When SnSi5C6 (space group P-4m2) is calculated with PET-OMat-S (machine-learned potential), the minimum optical phonon frequency ω_min at the Γ point (imaginary modes negative) is 125.2 cm^-1, the direction-averaged lattice contribution to the thermal conductivity at 300 K is 133.0 W/m-K, the κ_L perpendicular to c at 300 K is 170.0 W/m-K, the c-axis κ_lat at 300 K is 59.08 W/m-K and the κ_l,avg (300 K, no isotope scattering) is 165.0 W/m-K.
When zinc-blende AlN (+2.4% shear strain between [001] and [110]) is calculated with MEAM (force field), the minimum optical phonon frequency ω_min at the Γ point (imaginary modes negative) is 804.2 cm^-1.